Calculated properties

We ran r²SCAN+rVV10 on MnHf<sub>4</sub> (I4/m, No. 87) and found that its density of states within about 0.2 eV of the Fermi energy is 0.841 states/eV per atom.
When the (110) surface of Sc4RhGa3 (P4/mmm) (11.6 Å film) is calculated with HSE06 (remark: doubtful), the density of states within about 0.2 eV of the Fermi energy is 0.470 states/eV per atom.
When the (1 1 0) surface plane of Rh<sub>3</sub>MnZr<sub>4</sub> (P4/mmm, No. 123) (9.1 Å film) is calculated with r2SCAN (remark: doubtful), the density of states within about 0.2 eV of the Fermi energy is 0.580 states/eV per atom.
We ran HSE06 on the (1 1 0) surface plane of ZnCo<sub>4</sub> (I4/m, No. 87) (11.8 Å film) (remark: doubtful: the cells may be in different spin or electronic states, so their differences needn't come from the stated change) and found that its density of states within about 0.2 eV of the Fermi energy is 0.204 states/eV per atom, its spin polarisation near the Fermi level is 1.01 % and its maximum spin magnetic moment on a single atom is 2.147 Bohr magnetons.
When the (1 1 0) surface plane of Rh<sub>3</sub>Ir (Pmmm, No. 47) (10.9 Å film) is calculated with PBEsol (remark: doubtful), the density of states within about 0.2 eV of the Fermi energy is 1.349 states/eV per atom.
We ran vdW-DF3-opt1 on the (10-10) surface plane of CuHf<sub>6</sub>Te<sub>2</sub> (P-62m, No. 189) (19.5 Å film) and found that its density of states within about 0.2 eV of the Fermi energy is 0.888 states/eV per atom.
We ran PBEsol on the (11-20) surface of Sr2CuSi (R3m) (4.2 Å film) and found that its density of states within about 0.2 eV of the Fermi energy is 0.705 states/eV per atom.
When the (0 1 0) surface plane of MoNb<sub>11</sub> (Cmmm, No. 65) (20.8 Å film) is calculated with HSE06, the density of states within about 0.2 eV of the Fermi energy is 1.078 states/eV per atom.
When GaLa<sub>6</sub>Sb<sub>2</sub> (P-62m, No. 189) is calculated with r2SCAN, the density of states within about 0.2 eV of the Fermi energy is 1.171 states/eV per atom.
We ran PBEsol on Nb8Rh (I4/mmm) and found that its density of states within about 0.2 eV of the Fermi energy is 0.824 states/eV per atom, its Voigt–Reuss–Hill shear modulus is 60.66 GPa, its Young's modulus (Voigt–Reuss–Hill average) is 165.1 GPa, its elastic stiffness c11 is 308.6 GPa, its elastic stiffness c12 is 146.6 GPa and its elastic stiffness c13 is 144.7 GPa.
We ran rev-vdW-DF2 on ZrSnSe4 (P2/m) and found that its density of states within about 0.2 eV of the Fermi energy is 0.292 states/eV per atom.
When a (100)-cut slab of rhodium monoarsenide (about 11 Å thick, with Sb for the outermost As) is calculated with SOGGA, the density of states within about 0.2 eV of the Fermi energy is 0.599 states/eV per atom.
When the (110) surface of TiV2Ru (F-43m) (8.5 Å film) is calculated with LDA, the density of states within about 0.2 eV of the Fermi energy is 1.281 states/eV per atom.
When the (11-20) surface plane of β-niobium hemicarbide (P-31m, No. 162) (5.4 Å film) is calculated with HISS, the density of states within about 0.2 eV of the Fermi energy is 0.475 states/eV per atom.
We ran mBEEF on the (001) surface of YNiIn2 (Cmcm) (3.6 Å film) and found that its density of states within about 0.2 eV of the Fermi energy is 1.099 states/eV per atom.
We ran HSE06 on Ti<sub>3</sub>VC<sub>3</sub>N (R3m, No. 160) and found that its density of states within about 0.2 eV of the Fermi energy is 0.242 states/eV per atom.
We ran LDA on FeMn<sub>2</sub> (C2/c, No. 15) and found that its density of states within about 0.2 eV of the Fermi energy is 1.097 states/eV per atom.
When the (0001) surface plane of Ru<sub>3</sub>Nb (P6<sub>3</sub>/mmc, No. 194) (8.7 Å film) is calculated with PBEsol, the density of states within about 0.2 eV of the Fermi energy is 0.972 states/eV per atom.
When the (1 0 0) surface plane of RhCaSb<sub>2</sub> (P4/nmm, No. 129) (10.8 Å film) is calculated with PBEsol (remark: doubtful), the density of states within about 0.2 eV of the Fermi energy is 0.466 states/eV per atom.
When Pd5BiSe2 (I4/mmm) is calculated with r²SCAN+D3(BJ), the density of states within about 0.2 eV of the Fermi energy is 0.474 states/eV per atom.
We ran r2SCAN on the (11-20) surface plane of Y<sub>3</sub>PS<sub>2</sub> (P-3m1, No. 164) (3.9 Å film) and found that its density of states within about 0.2 eV of the Fermi energy is 0.723 states/eV per atom.
We ran PBEsol on the (1 1 0) surface plane of InCuRhZr (F-43m, No. 216) (4.5 Å film) and found that its density of states within about 0.2 eV of the Fermi energy is 1.206 states/eV per atom.
We ran PBEsol on the (1 0 0) surface plane of SnAl<sub>2</sub>Sr<sub>3</sub>Ge (Imm2, No. 44) (4.3 Å film) and found that its density of states within about 0.2 eV of the Fermi energy is 0.912 states/eV per atom.
We ran r²SCAN+SOC on the (1 1 0) surface plane of Zn<sub>5</sub>Hf<sub>4</sub>Sc (P4/mmm, No. 123) (6.9 Å film) and found that its density of states within about 0.2 eV of the Fermi energy is 0.925 states/eV per atom.